Calculated properties

## Pd on Ru's site in amorphous Ru80P20, mean over sites
PBEsol on r2SCAN geometries results
remark: the same calculation in r2SCAN missed its lab check; a learned potential made the glass; sites were chosen for an easy hop of the host's atom
vacancy-hop activation energy relative to Ru self-diffusion (migration barrier difference minus binding energy): -0.46 eV

## bare Re(0001), ordered monolayer of the amine C10H6F17N (R-NH2 → RNH2*, R = 1H,1H,2H,2H-perfluorodecyl), 2.54 molecules per nm², 1 per cell
r2SCAN+rVV10 on rev-vdW-DF2 geometries results
remark: not checked against measurements
average reaction energy per adsorbate (uncoated surface and gas as reference, negative = favourable): -2.12 eV
bare-substrate work function: 5.18 eV

## substitutional gallium on an titanium site in a-TiB2, site-averaged
RPBE on r2SCAN geometries results
remark: not checked against measurements; a learned potential made the glass; some hops end in hardly any well; some hops differ from the host atom's; sites were chosen for an easy hop of the host's atom
vacancy-hop activation energy relative to Ti self-diffusion (migration barrier difference minus binding energy): -1.29 eV

## adsorbate-free Pd(111), C atom (in C2H5Ga; bonded to 2 H, C and Ga) of reacted GaEt3 (split into C2H5Ga (on Pd) and 2 × C2H5 (on Pd)), areal coverage of 0.95 per square nanometer
r2SCAN ΔSCF on r2SCAN+rVV10 geometries results
remark: its lab check passed, but had no case like this; other products may be lower
C 1s binding energy (referenced to the Fermi level, calibrated to one measured line): 283.74 eV

## reaction Cu(hfac)2(g) + Al(CH3CH(CH2)CH3)3(g) → CuAl(s) + 2 Hhfac(g) + 1/2 CH3CH(CH3)CH3(g) + 5/2 CH3C(CH2)CH3(g), Hhfac: hexafluoroacetylacetone (enol), hfac: hexafluoroacetylacetonate
r2SCAN+rVV10//rev-vdW-DF2 results
remark: this method missed its lab check, putting depositions too far uphill
electronic contribution to the reaction energy: 0.30 eV
Gibbs free energy change at 200 °C for gaseous reactants and products each at 1 bar: -2.25 eV
Gibbs free energy change at 300 °C for gaseous reactants and products each at 1 bar: -2.74 eV
Gibbs free energy change at 400 °C for gaseous reactants and products each at 1 bar: -3.23 eV

## H at an interstitial site near the interface between the MoS2 monolayer and its amorphous SiO2 overlayer, 0.4 Å into the monolayer MoS2 from interface 1, bonded to 1 O at charge +1, bonded to 1 H at charge -1, Fermi level at the VBM of monolayer MoS2, against H2 molecules
HISS results
remark: one site in one model; the defect moves or rebonds away from this site; its depth differs with its charge; not checked against measurements
E_f (q = -1): 3.37 eV

## a-InGaO (In:Ga = 1:2), O atom (bonded to 3 Ga at 1.86 to 1.92 Å), quenched sample no. 8, free of defects
LAK on r2SCAN geometries results
remark: such values missed their lab check; a learned potential made the glass
¹⁷O NMR quadrupolar coupling parameter C_Q: 5.63 MHz

## beta-gallia in C2/m, defect pair of a vacancy on the oxygen sublattice and gallium-site calcium (VO–CaGa), charge 0, spin 1/2, on the O site with 3 Ga at a mean 1.91 Å and the Ga site with 6 O at a mean 2.00 Å, about C1 symmetry, nucleus: O with 3 Ga at 1.83 to 1.96 Å, 3.26 Å from the atom with the most spin
DD-PBE0 on HSE06 geometries results
remark: this charge is never the stable one
isotropic ¹⁷O HFCC: -12.4 MHz
¹⁷O anisotropic hfi parameter (A∥ − a)/2: -2.06 MHz
eQV_zz/h at the ¹⁷O nucleus: 4.88 MHz
Voronoi spin population of the atom: 0.024 electrons

## OH-terminated AlN(0001) with H2O replacing OH on one in four of the top Al atoms, Si atom (bonded to 2 H and 2 Cl, and to O of the surface) of intact adsorbed SiH2Cl2, areal coverage of 1.00 per square nanometer
HSE06 ΔSCF on r2SCAN+rVV10 geometries results
remark: its lab check passed, but had no case like this; the slab has an unscreened polarization field; the surface is metastable, as it has a lower form; the slab's own field lowers the top's lines by roughly 0.55 eV against the substrate's; at best metastable, as a reacted form is lower; a bond of the surface opens
BE(Si 2p3/2) relative to E_vac of the surface prior to adsorption (single-line experimental calibration): 106.43 eV

## diffusion of the interstitial N along the Σ5 (310)[001] symmetric tilt grain boundary in CsCl-type RhAl
RPBE results
remark: not checked against measurements
defect formation energy at the boundary minus that of the same defect in bulk RhAl: -2.44 eV

## diamond-cubic Ge in Fd-3m, As on Ge's site next to P on Ge's site, net spin 1 μB at charge +1 and 0 μB at charge 0, in a metastable form at charge 0
DD-r2SCAN results
remark: the pair isn't bound at some charges; such barriers missed their lab check, and real ones can be far lower
Marcus barrier for conduction-band electron capture by the +1 charge state: 0.06 eV
classical hole trapping barrier from configuration-coordinate potential energy curves, defect charge 0 before capture: 0.08 eV
Marcus barrier for hole capture in charge state 0: 0.12 eV

## cubic scandium(III) oxide, manganese at an interstitial site (Mn_i)
r²SCAN results
remark: this charge state isn't settled
nearest-neighbor Mn-O distance (charge state +4): 1.91 Å
nearest-neighbor Mn-O distance (charge state +3): 1.93 Å
nearest-neighbor Mn-O distance (charge state +1): 2.09 Å
nearest-neighbor Mn-O distance (charge state 0): 2.19 Å

## transition state of the gas-phase oxidative addition Cu(acac) + CH3OH → CuH(CH3O)(acac), singlet path; acac: acetylacetonate
ωB97X-D3(BJ) results
absolute frequency of the imaginary mode: 52 cm-1
q_Hirshfeld (first reactant fragment): 0.28 e

## β-ZrF4(100) slab with one ZrF4 unit added, reaction Zr(CH3COO)* + F* + CH3COOH(g) → Zr(CH3COO)2* + HF(g) at the added Zr atom (originally bonded to 6 F), A = 1.54 nm² per surface cell
r2SCAN+rVV10 results
remark: not checked against measurements
reaction energy ΔE for taking up the ligand: -0.35 eV

## V_O–H complex near the a-HfO2/1L-WS2 interface, 1.1 Å from interface 1 on the amorphous HfO2 side
r2SCAN+rVV10 results
remark: one site in one model; the defect moves or rebonds away from this site; a lower structure may be missing; not checked against measurements
Eb (>0 bound, free H atom reference) with EF at the CBM of ML WS2: 2.41 eV

## α-cristobalite SiO2(101) surface with 4.9 single silanol groups/nm², reaction Zn-O-H* + SiH(NMe2)3 → Zn-O-SiH(NMe2)2* + HNMe2 (next cycle's ligand exchange; following O-H* + ZnMe2 → O-ZnMe* + CH4 and then O-ZnMe* + H2O → O-Zn(OH)* + CH4; the grafted Zn is bonded to one O and one OH of the surface), lateral cell size 1.63 nm²
HSE06-D3(BJ)//r2SCAN+rVV10 results
remark: r2SCAN+rVV10 missed its lab check on barriers; a higher saddle may lie on the way; the barrier may be largely the molecule's release from another site; the reference surface relaxed to a lower form
ETS relative to the separated reactants: -0.60 eV

## amorphous In-Ga-Zn oxide (In:Ga:Zn = 1:2:1), H atom (neighbours Ga at 1.58 Å (which has 3 O), Ga at 1.98 Å (4 O); nearest O at 2.35 and 2.54 Å) at an O vacancy with one H 2.4 Å away (charge -1; as H on metal; the missing O was bonded to 3 Ga; the metals nearest to the vacant site are Ga at 1.4 Å, Zn at 2.0 Å, Ga at 2.3 Å, Zn at 3.0 Å and Ga at 3.2 Å)
r²SCAN results
remark: such values missed their lab check, which had only other elements; a learned potential made the glass; metals trap two of the electrons, and in HSE06 such forms are almost never as stable as charge +1
electric quadrupole coupling constant C_Q of the ²H nucleus: 0.071 MHz
EFG tensor asymmetry: 0.32

## ruthenium metal in P63/mmc, complex of an interstitial N atom and a substitutional P_Ru defect, supercell of 96 sites, d_pair = 2.48 Å, no host neighbors in common, CN(N–Ru) = 5
r²SCAN results
excess relaxation volume of the pair over the two separated defects combined: 1.1 Å^3
largest shift in position of any host atom: 0.15 Å
partial charge on nitrogen from Bader analysis: -1.05 e
shortest N-Ru interatomic distance: 1.97 Å
partial charge on phosphorus from Bader analysis: -0.14 e
shortest P-Ru interatomic distance: 2.26 Å

## a-GaZnO (Ga:Zn = 5:1), O atom (bonded to 3 Ga at 1.87 to 2.07 Å), quenched sample no. 6, free of defects
LAK on r2SCAN geometries results
remark: such values missed their lab check; a learned potential made the glass
¹⁷O NMR quadrupolar coupling parameter C_Q: 3.71 MHz

## interstitially incorporated Ir in amorphous InGaZnO4, averaged over cells with only the lowest-energy site of each counted
r²SCAN results
remark: not checked against measurements; a learned potential made the glass; charge or spin leaves the guest in some cells; a charge between them is left out, as it didn't stay on the guest; inside a band
(+3/−1) thermodynamic transition level above the valence band edge: 1.55 eV

## the reaction [RhCl(PF3)2]2(g) → 2 Rh(s) + 4 PF3(g) + Cl2(g)
rev-vdW-DF2 results
remark: this method missed its lab check, putting depositions too far uphill
Gibbs free energy change at 300 °C for gaseous reactants and products each at 1 bar: -0.14 eV

## a-InZnO (In:Zn = 5:1), O atom (neighbours Zn at 2.09 Å (which has 4 O), In at 2.11 Å (5 O), Zn at 2.15 Å (5 O), In at 2.17 Å (6 O)), non-defective cell, melt-quench realization 3, spectrum broadened by 1 eV, photon energies calibrated using the experimental ZnO peak
LAK with a full core hole on r2SCAN geometries results
remark: such values missed their lab check; a learned potential made the glass
O K-edge XANES onset energy at σ = 0.25 Mb: 531.46 eV
centre of gravity of the oxygen K-edge X-ray absorption spectrum over 528–548 eV: 538.03 eV
energy of the 1st of 2 peaks in the oxygen K-edge X-ray absorption spectrum: 534.1 eV
O K-edge photoabsorption peak location (no. 2 of 2): 536.2 eV

## Zn3MgSe4 in P-43m, argon at an interstitial site (Ar_i), alloy with an ordered atomic arrangement
DD-RSH-CAM results
remark: the carriers may be the host's own; a lower state may be missing; a further charge may be stable; this method missed its lab check
lowest stable charge state q: 0.00 e

## rocksalt-structured AlN with substitutional Sb at a cation fraction of 8.33%, no applied stress, one SQS realization with cell contents Al44Sb4N48
HSE06 on r2SCAN+rVV10 geometries results
remark: not checked against measurements
ΔEv relative to wurtzite (anion alignment): 0.28 eV
conduction band minimum relative to that of the wurtzite phase, anion-aligned: 0.92 eV

## amorphous Y2Si2O7 network, one He atom, at one cell's bottleneck, in a ring of 2 Y, 2 Si and 4 O atoms, centred 1.42 Å from the nearest atom of the undisturbed glass, closest contact He to O 2.04 Å, at the transition state
r2SCAN+rVV10 results
remark: a learned potential made the glass; bonds of the glass change
atoms-in-molecules (AIM) charge on helium: -0.04 e
maximum displacement d_max of any glass atom: 2.15 Å
glass strain energy: 0.55 eV
residual E_strain (gas removed): 0.04 eV

## gold in Fm-3m, substitutional hafnium atom (HfAu)
r²SCAN results
remark: not checked against measurements
dissolution energy of Hf, referenced to bulk Hf: -1.71 eV

## bare cubic TaN(100), distorted, surface Ta atom (bonded to 4 N, and to C of the adsorbate; 0.7 Å below the adsorbate-free surface's top heavy atom; one of 2 alike) beside reacted CF (split into C (on N and Ta) and F (on Ta)), coverage 0.65 per nm²
r2SCAN on r2SCAN+rVV10 geometries results
remark: the thin slab distorts; the surface is metastable, as it has a lower form; other products may be lower
net Bader charge of the tantalum atom in the ground state: 1.75 e
net Bader charge of the core-ionized tantalum atom, core-hole charge included: 1.21 e

## the intermediate in the aqueous cleavage of the Ge-O bond of Ge(OH)3-OGe(OH)3 (a cluster model of GeO2) by OH⁻, no further explicit waters, etchant at 1 mol/L, associative path; at this point: adduct
B3LYP-D4/C-PCM results
Ge–O(leaving group) distance: 1.927 Å

## Ge(001) surface with a 2×1 surface unit cell and Cl termination, reaction GeCl2(g) + Cl* → GeCl3* (insertion in a surface bond) at a surface Sn atom next to Ge, lateral cell area of 2.56 nm²
transition-state theory on HSE06-D3(BJ)//r2SCAN+rVV10 results
remark: not checked against measurements
log10 of the rate in s⁻¹ per unoccupied site for gas-phase reactant at 1 Torr crossing the barrier at 300 °C: 1.5
log10 of the rate in s⁻¹ per unoccupied site for gas-phase reactant at 1 Torr crossing the barrier at 400 °C: 1.4
log10 of the rate in s⁻¹ per unoccupied site for gas-phase reactant at 1 Torr crossing the barrier at 500 °C: 1.4
log₁₀ of the first-order rate constant for reaction from the adsorbed state, in s⁻¹, at 300 °C: 9.6
log₁₀ of the first-order rate constant for reaction from the adsorbed state, in s⁻¹, at 400 °C: 10.0
log₁₀ of the first-order rate constant for reaction from the adsorbed state, in s⁻¹, at 500 °C: 10.4

## fluorinated bixbyite Y2O3(111) with 3.1 F/nm², reaction Y(HCOO)2* + F* → Y vacancy + YF(HCOO)2(g) at a top Y atom (originally bonded to 3 O and 3 F), A = 1.94 nm² per surface cell
HSE06-D3(BJ)//r2SCAN+rVV10 results
remark: not checked against measurements; a state may be metastable
E_des of the etch product: 7.71 eV

## gas-phase dissociation VHEt3 → VEt3 + H
B2GP-PLYP-D3(BJ)//ωB97X-D3(BJ) results
remark: not checked against measurements
dissociation energy at 0 K: 2.26 eV

## a Si dangling bond (backed by three Si) with added NH2 near the interface of Al2O3 on Si(001), 0.9 Å into the Si from interface 1, the upper (001) face of Si against Al2O3
HSE06 results
remark: one site in one model; the site was built around H, so may be tight; a lower structure may be missing; the passivant also bonds to other atoms; its depth differs with its charge; not checked against measurements
reaction energy for passivation exchanging atoms with gas-phase N2 and H2, Fermi level at mid-gap of Si, exothermic negative: -2.21 eV
ΔE_rxn for passivation (NH3 in, 1/2 H2 out, EF at Si midgap, neg. = exothermic): -1.10 eV